formula, symmetry, measured, functional, result
chalcopyrite silver aluminum sulfide, -, density 3.94 g/cm³ (chalcopyrite), r²SCAN, modulus of rigidity 20.5 GPa; modulus of elasticity in tension 56.1 GPa; Poisson's ratio 0.37; crystal density 3.89 g/cm^3; bulk modulus 70.1 GPa; universal anisotropy index A^U 0.65
HgNp₂I₆, P-31m, -, r²SCAN+rVV10, shortest Np–I distance 3.12 angstrom; shortest Hg–I distance 3.60 angstrom
Mg₂RhGa₈, P4/mmm, -, r²SCAN, unscreened Drude plasma energy 6.80 eV; minimum unscreened plasma energy over polarizations 5.84 eV; first (lowest) plasmon energy 14.16 eV; LSPR quality factor −ε′/ε″ (λ = 633 nm) 0.78; solar absorptivity of the opaque material 21 %; visible transmittance T_vis at a film thickness of 10 nm 11 %
C₁₈H₁₆FNO, P2₁, -, r²SCAN+rVV10, average Bader volume of C 10.3 Å³; average Bader volume of H 6.7 Å³; average Bader volume of O 12.7 Å³; average Bader volume of N 11.0 Å³; average Bader volume of F 16.7 Å³
BaSr2Pd, Cmcm, -, r²SCAN+rVV10, average volume per atom 41 Å3/atom
ZrRh2, C2/m, -, r²SCAN, CIELAB lightness L* 78; CIELAB a* 1; CIE 1976 b* coordinate -1; chroma C* 1
Y₂Pd₃CuSi₄, P-4m2, -, r²SCAN, product of resistivity and electron mean free path along the least favourable axis 19.8 ×10⁻¹⁶ Ω m²
LaNi₄ZnGa₂, R-3m, -, r²SCAN, number of 3d electrons per zinc atom in filled states 9.9; centre of gravity of the occupied Zn 3d states with respect to the Fermi energy -7.64 eV; number of 4s electrons per gallium atom in filled states 1.3; centre of gravity of the occupied Ga 4s states with respect to the Fermi energy -7.25 eV; number of 4p electrons per gallium atom in filled states 2.7; centre of gravity of the occupied Ga 4p states with respect to the Fermi energy -3.50 eV
Ni₅B₂, C2/c, -, r²SCAN, density of electronic states at εF 0.46 per eV per atom
Mn4GeC2As, P-6m2, -, r²SCAN, bulk modulus B 154 GPa
Ti₃Ir₄In, P4/mmm, -, r²SCAN, Re εr at 633 nm wavelength 16; absorptive part ε2 of the complex permittivity for 633 nm light 24
NaPuW₂O₈, I-4, -, r²SCAN+U, number of 6d electrons per plutonium atom in filled states 1.1; Pu 6d-band center vs. VBM (occupied states) -5.47 eV; number of 5f electrons per plutonium atom in filled states 5.2; Pu 5f-band center vs. VBM (occupied states) -0.65 eV; number of 5d electrons per tungsten atom in filled states 3.1; W 5d-band center vs. VBM (occupied states) -6.00 eV
Sc₃Ir₇B₂, Cmmm, -, r²SCAN, product of resistivity and electron mean free path along the least favourable axis 33.2 ×10⁻¹⁶ Ω m²
Zr2Ti2Zn, C2/c, -, r²SCAN, EFG Vzz (Zr) 3.72 ×10²¹ V/m²; EFG asymmetry parameter η at the Zr site 0.53; Zr NQCC (absolute value) 15.8 MHz; highest NQR transition frequency for Zr 4.53 MHz; EFG Vzz (Ti) 1.92 ×10²¹ V/m²; EFG asymmetry parameter η at the Ti site 0.25
Li₂SrNbF₈, I-4, -, r²SCAN, Nb NQCC (absolute value) 116 MHz; highest NQR transition frequency for Nb 19.3 MHz
Ca5Al2Si2N8, Pbcn, -, r²SCAN, electron effective mass along b 0.93 mₑ; electron effective mass along the a axis 1.5 mₑ; electron mass parallel to the c-axis 1.9 mₑ
UCo₂Zn₂₀, Fd-3m, -, r²SCAN, density of states at the Fermi level with spin-orbit coupling 0.34 per eV per atom
CoPdP₂O₇, C2, -, r²SCAN+U, number of 3d electrons per cobalt atom in filled states 7.1; Co 3d-band center vs. VBM (occupied states) -2.89 eV; number of 4d electrons per palladium atom in filled states 8.6; Pd 4d-band center vs. VBM (occupied states) -1.35 eV; number of 3p electrons per phosphorus atom in filled states 1.1; P 3p-band center vs. VBM (occupied states) -6.79 eV
LaNiAu, C2/m, -, r²SCAN, average volume per atom 22 Å3/atom
C₄H₅NO₂S₂, P2₁2₁2₁, -, r²SCAN+rVV10, number of 2p electrons per carbon atom in filled states 2.4; C 2p-band center vs. VBM (occupied states) -6.28 eV; number of 1s electrons per hydrogen atom in filled states 0.6; H 1s-band center vs. VBM (occupied states) -7.16 eV; number of 2p electrons per oxygen atom in filled states 4.6; O 2p-band center vs. VBM (occupied states) -4.98 eV
TlAg(BF₄)₂, R-3, -, r²SCAN shifted to the HSE06 gap, n∞ 1.49; optical permittivity ε_opt 2.21; refractive index at 589 nm 1.50; Δn(λ → ∞) 0.001; birefringence Δn at 589 nm 0.001; Vd 70
Cs₃IO₅, Cmcm, -, r²SCAN, electron density-of-states effective mass 0.63 mₑ; CB effective density of states at room temperature 1.3e+19 per cm³; gap to the next-higher conduction band 0.38 eV; effective mass of a hole (m*h) 23 mₑ; effective hole mass for density of states calculations 18 mₑ; valence-band effective DOS at room temperature 1.9e+21 per cm³
Cu₂NiTe₃, P2₁/m, -, r²SCAN+rVV10, imaginary dielectric function ε2 (interband only) at 3 eV 4.1; imaginary dielectric function ε2 (interband only) at 5 eV 7.9
LaYMg₂, Fm-3m, -, r²SCAN, number of 5d electrons per lanthanum atom in filled states 3.1; centre of gravity of the occupied La 5d states with respect to the Fermi energy -1.14 eV; number of 4f electrons per lanthanum atom in filled states 0.1; centre of gravity of the occupied La 4f states with respect to the Fermi energy -0.56 eV; number of 4d electrons per yttrium atom in filled states 2.2; centre of gravity of the occupied Y 4d states with respect to the Fermi energy -1.02 eV